First-principles data

At the LDA on r²SCAN+rVV10 geometries level, an antipolar Pbca Hf0.5Zr0.5O2 (100) slab in vacuum (6 cation layers) (indices based on a 10.0 × 5.2 × 5.1 Å unit cell, layered Hf/Zr ordering, 4 adsorbed H2O per face, 27 Å² surface cell) (remark: the same calculation in r2SCAN+rVV10 missed its lab check; the bare film is only metastable) shows an energy change from the bare film (per H2O taken up, negative if favorable) of -1.590 eV.
According to LDA on r²SCAN+rVV10 geometries, an unsupported (112) nanosheet comprising 8 cationic layers of t-ZrO2 (P42/nmc) (3.6 × 3.6 × 5.2 Å cell setting, surface peroxide formed by adding 3 O per face per 37 Å² cell) (remark: not checked against measurements; the bare film is only metastable) has an energy change from the bare film (per O added as a peroxide, taking up O2, negative if favorable) of -0.094 eV.
According to PBEsol on r²SCAN+rVV10 geometries, a polar o-phase (Pca21) HfO2 (011) film with 8 layers of metal ions and vacuum on both sides (c as the polar axis, uptake of 3 NH3 per surface in a 37 Å² cell) (remark: not checked against measurements; includes the effect of the field from its faces' net charge; the bare film is only metastable; it may have no barrier to the lower form; only metastable) has an energy change from the bare film (per NH3 taken up, negative if favorable) of -1.027 eV.